Simulation summary

When the (100) facet of BaAuNiSn$_2$ [No. 129] (9.4 Å thick layer) is calculated with HSE, the calculated bandgap is 0.00 eV. We ran vdW-DF-cx on CsK$_2$Cr$_3$Te$_6$ [No. 12] (remark: doubtful: it includes the strain energy of another functional's geometry) and found that its ΔH$_{mix}$ relative to CsCrTe$_2$ (R$\bar{3}$m) and KCrTe$_2$ (R$\bar{3}$m) is 8.505 meV atom⁻¹. We ran TM on FeC6Sn2N6 [P-3] and found that its calculated bandgap is 3.47 eV. We ran MS0 on Cs$_3$TaS$_2$Se$_2$ [No. 42] and found that its electron band mass is 1.02 m_e.